Crystal & Space group & Method & Debye temperature Θ_D from the average sound velocity [K] \\
\hline
Ir2ZnGe & Fm-3m & DFT (PBEsol) & 249.0 \\
Cd3Mg2SeTe4 & #119 & DFT (PBEsol) & 173.1 \\
Cs4BeBi2 & #166 & DFT (PBEsol) & 89.60 \\
TiGeP2O & #9 & CAM-B3LYP+SOC & 293.7 \\
Y2AlC & R-3m & DFT (PBEsol) & 347.0 \\
CsKNaSb & P-3m1 & DFT (PBEsol) & 155.8 \\
Ca2CoO3 & Immm & hybrid DFT (HSE06) & 620.9 \\
ZrCuSn & #187 & DFT (PBEsol) & 356.9 \\